crystal  symmetry  system  functional  remark  result
hydrogenated amorphous silicon, with 10% H (modelled as H12Si108)  -  one HF molecule  PBE0-D3(BJ) on r2SCAN+rVV10 geometries  not checked against measurements; a learned potential made the glass; for the intact gas, which may also react with the glass; in some cells a lower path may be missing, or another electronic state may be lower, or one of the path's saddles is unconfirmed, so the barrier may be too low  activation energy for permeation, from the gas phase to the top of the easiest path through the glass (median of 5 cells) 2.51 eV; median E$_a$ for diffusion (highest transition state on the easiest route through the glass vs. the most stable site, n = 5 cells) 2.83 eV
amorphous In-Ga-Zn oxide (In:Ga:Zn = 3:1:1)  -  O atom (of a hydroxyl; neighbours In at 2.14 Å (which has 6 O), In at 2.17 Å (6 O); H at 0.968 Å; 0.97 Å from the defect) at interstitial H (charge -1; as a hydroxyl; nearest metals In at 2.7 Å, In at 2.8 Å, In at 2.9 Å, Ga at 2.9 Å and Zn at 3.1 Å)  LAK on r2SCAN geometries  such values missed their lab check; a learned potential made the glass; it may ionize in a larger cell; metals trap two of the electrons, and in HSE06 such forms are almost never as stable as charge +1; includes a lasting rearrangement of the glass  ¹⁷O quadrupole coupling constant (C_Q) -7.18 MHz; EFG tensor asymmetry 0.72
reaction SiF$_2$Br(g) + e⁻ → SiF$_2$⁻(g) + Br(g)  -  -  PBE0-D3(BJ)//ωB97X-D3(BJ)  not checked against measurements  0 K thermochemical threshold energy 1.67 eV
indium gallium oxide (amorphous, 1 In per 1 Ga)  -  In atom (bonded to 6 O; 2.57 Å from the defect) at interstitial H (charge -1; as a hydroxyl; nearest metals Ga at 2.5 Å, In at 2.6 Å, In at 2.8 Å, In at 2.9 Å and In at 3.0 Å)  HSE06 on r2SCAN geometries  such values missed their lab check, which had only other elements; a learned potential made the glass; metals trap two of the electrons, and in HSE06 such forms are almost never as stable as charge +1; includes a lasting rearrangement of the glass  ¹¹⁵In nuclear quadrupole coupling constant (C_Q) -270 MHz
aqueous-phase Si–H bond breaking induced by the HF$_2$⁻ ion in the Si native-oxide model cluster Si(OSiH$_3$)$_2$(SiH$_3$)–H  -  extra explicit waters: 3, etchant: 1 M, mechanism: associative, path: alternative to the lowest found  LC-ωPBE-D3(BJ)/SMD//B3LYP-D4  this method missed its lab check; rough, as a constrained structure stands in for a saddle  Gibbs free energy barrier at 25 °C (largest rise from the reactants or any preceding minimum) 100.2 kJ mol⁻¹
amorphous oxide with a metal composition of In:Ga:Zn = 1:3:2  -  Ga atom (bonded to 5 O; 3.51 Å from the defect) at an O vacancy (charge +2; the missing O was bonded to 2 In and 1 Zn; nearest metals In at 2.2 Å, In at 2.5 Å, Zn at 2.7 Å, Ga at 3.4 Å and Ga at 3.5 Å)  LAK on r2SCAN geometries  such values missed their lab check; a learned potential made the glass; includes a lasting rearrangement of the glass  quadrupole interaction constant C_Q of the ⁷¹Ga nucleus -9.8 MHz
the gas-phase ion-pair formation e⁻ + V(NEtMe) → V⁻ + NEtMe⁺ (rearranged) + e⁻  -  -  PBE0-D3(BJ)//ωB97X-D3(BJ)  not checked against measurements  0 K thermochemical threshold energy 7.76 eV
tetragonal (P42/nmc) Hf0.5Zr0.5O2 with Si on 6.25% of the cation sites  -  clamped to the polar phase's (001) plane at -2% biaxial strain, in its own lowest orientation, one quasi-random Hf15Zr15Si2O64 cell  r2SCAN+rVV10  not checked against measurements; the tetragonal cell is distorted, and is tetragonal only on average  shortest edge length of the pseudo-cubic unit cell 4.922 angstrom; median of the three pseudocubic lattice parameters 5.188 angstrom; longest pseudocubic lattice parameter 5.232 angstrom
one Sb atom on free-standing monolayer 1T-HfSe2 with two Se vacancies, one in each face and as close as they can be  -  at the transition state for passing through  r2SCAN+rVV10  the spin state depends on the k-mesh  site-projected moment of Sb (Hirshfeld scheme) 0.00 Bohr magnetons; spin moment of the whole cell (N↑ − N↓) 1 Bohr magnetons
HF + Si(OH)$_3$(CH$_2$CH$_2$SiH$_3$) reaction yielding SiH$_3$(CH$_2$CH$_3$) + SiF(OH)$_3$ in water  -  1 molar in pure water, molecules treated as undissociated, explicit solvent omitted  r2SCAN-D4/SMD//B3LYP-D4  checked against only a few measurements; the continuum hydrates HF too weakly  ΔG at 25 °C -149.1 kJ mol⁻¹
amorphous oxide with a metal composition of In:Ga:Zn = 10:1:1  -  H atom (neighbours In at 1.85 Å (which has 5 O), In at 2.28 Å (4 O); nearest O at 2.57 and 2.78 Å) at interstitial H (charge -1; as H on metal; nearest metals In at 1.9 Å, In at 2.3 Å, In at 2.9 Å, Ga at 3.1 Å and Ga at 3.4 Å)  DFT (r2SCAN)  such values missed their lab check, which had only other elements; a learned potential made the glass; usually not the lowest form at this charge  C_Q (e²qQ/h) of ²H 0.036 MHz; EFG tensor asymmetry 0.47
monoclinic ZrO2  P21/c  interstitial N, charge +2, spin 1/2, about C1 symmetry, nucleus: Zr with 7 O at 2.03 to 2.28 Å, 2.96 Å from the atom with the most spin  PBEsol on HSE06 geometries  -  ⁹¹Zr nuclear quadrupole coupling constant (NQCC) -27.3 MHz; net spin within the atom's Voronoi cell 0.011 electrons
clean ruthenium (0001) surface  -  bis(ethylcyclopentadienyl)ruthenium adsorbed on a full inhibitor layer of pyridine (bound by pyridine → pyridine*; 2.5 per nm²), surface cell area 1.57 nm², p = 10 Pa  transition-state theory on optB88-vdW//r2SCAN+rVV10  not checked against measurements; with estimated vibrations  log₁₀ of the equilibrium fractional surface coverage of the undissociated molecule at 250 °C, reactions excluded -5.0
fluorinated anatase TiO$_2$(101) with an F coverage of 10.3 nm⁻²  -  reaction Ti(hfac)3* + F* + Hhfac(g) → Ti(hfac)4* + HF(g) at a top Ti atom (originally bonded to 4 O and 2 F), lateral cell area of 1.16 nm²  r2SCAN+rVV10  not checked against measurements; a state may be metastable; crowded by its periodic images  reaction energy ΔE for taking up the ligand 0.48 eV
Cu$_2$O(100) with 5.6 bridging OH/nm² (model of native copper oxide)  -  reaction O-H* + WF6 → O-WF5* + HF, lateral cell area: 1.43 nm²  r2SCAN+rVV10  -  W–O bond length of the newly formed bond in the product 1.82 angstrom
a 3-atom Mo cluster on bare NiSi(010), in the setting Pnma, whose b is the shortest axis  -  lowest form found, including any reaction with the surface  r2SCAN+rVV10  may include a change of the surface itself; it reacts with the surface, and a lower structure may well be missing; the thin slab distorts; the surface is metastable, as it has a lower form  shortest Mo-Mo bond length in the cluster 2.59 angstrom; shortest distance to a surface Si atom 2.35 angstrom; cluster net charge from Bader analysis 1.01 e; μ$_{spin}$(cluster), Hirshfeld 0.7 Bohr magnetons; adhesion energy from a single-point free-cluster reference at the supported geometry (positive if bound) 14.30 eV